compound; space group; functional; overall proportion of CBM spin polarization along one axis from r2SCAN [%]; valence-band-edge valley splitting calculated with r²SCAN [meV]
Ca2CdBiAs; Cmc21; r2SCAN with spin-orbit coupling; 87; 0.000
Be3ZnPo4; R3m; r2SCAN with spin-orbit coupling; 50; 0.000
As1 S3 Tl3; #160; r2SCAN with spin-orbit coupling; 50; 0.000